Simulation summary

Calculations on Tb₄CoCd [F4̄3m] with r2SCAN meta-GGA yield an interstitial electron count per f.u. of 0.10.
Calculations on SrScGe [P4/nmm] with r2SCAN meta-GGA yield a nearest-neighbour bond length d(Sc–Ge) of 2.87 angstrom and a nearest-neighbour bond length d(Sr–Ge) of 3.38 angstrom.
With r2SCAN meta-GGA, we obtain for MgZr₅Co₆ [Immm] a magnetic moment of 0.4 μ_B/atom.
With r2SCAN meta-GGA, we obtain for ZrMnGa [Imma] an ω_p of 3.58 eV, a root-mean-square Fermi velocity of 3.50 ×10⁵ m/s, a ρ·λ of 14.9 ×10⁻¹⁶ Ω m², a minimum plasma energy ħω_p of 3.25 eV, a largest principal value of ω_p of 4.09 eV and a ρλ product along the best axis of 11.6 ×10⁻¹⁶ Ω m².
With r2SCAN+rVV10 shifted to the HSE06 gap, we obtain for Cs₂FeTiS₄ [Fddd] a refractive index in the long-wavelength limit of 2.07, an optical permittivity ε_opt of 4.30, a refractive index at 589 nm of 2.37, a Δn(λ → ∞) of 0.368, a birefringence (λ = 589 nm) of 0.948 and an E_onset (direct absorption, α = 1/μm) of 2.28 eV.
With r2SCAN+U, we obtain for MgNi₂WO₆ [R3] an E_f of -2.0 eV/atom.
With r2SCAN meta-GGA, we obtain for La₂RuPd [P4/mmm] an electric field gradient (EFG) V_zz at lanthanum nuclei of -4.17 ×10²¹ V/m², an EFG asymmetry (La) of 0.00, a modulus of the lanthanum nuclear quadrupole coupling e²Qq/h of 20.8 MHz, a maximum lanthanum nuclear quadrupole resonance (NQR) frequency of 4.45 MHz, an electric field gradient (EFG) V_zz at ruthenium nuclei of 4.01 ×10²¹ V/m² and an EFG asymmetry (Ru) of 0.00.
With r2SCAN+rVV10, we obtain for RbSb₂F₇ [P2₁/c] an effective electron mass in the c direction of 0.78 m_0 and an electron effective mass along [010] of 1.9 m_0.
With r2SCAN+U, we obtain for NiTeO₃ [Pnma] an average electron effective mass of 2.60 m_0.
Calculations on Li₃LaAs₂ [P3̄m1] with r2SCAN meta-GGA yield an elastic stiffness constant C11 of 117 GPa, an elastic stiffness constant C12 of 21.7 GPa, an elastic stiffness constant C13 of 21.9 GPa, an elastic stiffness constant C33 of 119 GPa, an elastic stiffness constant C44 of 42.8 GPa and an elastic stiffness constant C14 of -19.3 GPa.
Calculations on Sr₂Pd₃Sn₂ [C2/m] with r2SCAN meta-GGA yield a bare Drude plasma energy of 3.16 eV, a minimum unscreened ħω_p over polarizations of 0.99 eV, a lowest-energy plasmon of 11.60 eV, a plasmonic figure of merit −ε′/ε″ at 633 nm of 0.21, a percentage of solar radiation absorbed by an opaque slab of 46 % and a light transmittance τ_v of a 10 nm layer of 37 %.
With r2SCAN meta-GGA, we obtain for Ca₆Au₅P [Immm] a mean atomic volume of 23 A^3/atom.